We ran PBEsol ΔSCF on r²SCAN+rVV10 geometries on a surface Ru atom (bonded to 9 Ru, and to W of the adsorbate; 0.2 Å above the adsorbate-free surface's top heavy atom) beside the adsorbed product of the step WF5* → WF4* + F* (earlier: WF6 dissociates at its bond to F) on clean (0001) surface of ruthenium (0.99 nm⁻² coverage) (remark: its lab check passed, but had no case like this; the product may have lower forms) and found that its Ru 3d5/2 core-electron binding energy (CEBE) from E_F on a scale anchored to one measured line is 279.95 eV and its Ru 3d5/2 binding energy shift relative to the substrate peak is -0.04 eV.
When a surface Ru atom (bonded to 6 Al and 4 Ru, and to O of the adsorbate; level with the adsorbate-free surface's top heavy atom; one of 2 alike) beside reacted RuO4 (split into O2Ru (on Al and Ru) and 2 × O (on Al and Ru)) on clean (110)-oriented RuAl surface (1.00 nm⁻² coverage) is calculated with RPBE ΔSCF on r²SCAN+rVV10 geometries (remark: its lab check passed, but had no case like this; its calibration, in a metal, may not carry over; other products may be lower), the Ru 3d5/2 core-electron binding energy (CEBE) from E_F on a scale anchored to one measured line is 279.00 eV.
When a Ru atom (in O3Ru; bonded to 3 O, and to N of the surface) of the adsorbed product of the step RuO4 → RuO3* + O* on clean (100)-oriented TiN surface (0.86 nm⁻² coverage) is calculated with RPBE ΔSCF on r²SCAN+rVV10 geometries (remark: its lab check passed, but had no case like this; may be in another magnetic state; its calibration, in a metal, may not carry over; the product may have lower forms; less sure for a transition metal in a compound), the Ru 3d5/2 core-electron binding energy (CEBE) from E_F on a scale anchored to one measured line is 279.81 eV.
We ran PBEsol ΔSCF on r²SCAN+rVV10 geometries on a Ru atom (in O3Ru; bonded to 3 O, and to 2 Si of the surface) of reacted RuO4 (split into O2Ru (on Si) and 2 × O (on Si)) on Si(100)-(2×1), with one H on each dimer atom (coverage 0.85 per nm²) (remark: its lab check passed, but had no case like this; its calibration, in a metal, may not carry over; other products may be lower; less sure, as electrons probably drifted into a level that the hole pulls down; less sure for a transition metal in a compound) and found that its Ru 3d5/2 BE (vs. E_vac of the adsorbate-free surface, one-point calibration to experiment) is 284.24 eV.
We ran RPBE ΔSCF on r²SCAN+rVV10 geometries on a Ru atom (bonded to 10 C) of gaseous bis(cyclopentadienyl)ruthenium (RuCp2) (free molecule) (remark: its lab check passed, but lacked some of these elements; its calibration, in a metal, may not carry over; less sure for a transition metal in a compound) and found that its Ru 3d5/2 BE (vs. E_vac, one-point calibration to experiment) is 285.66 eV.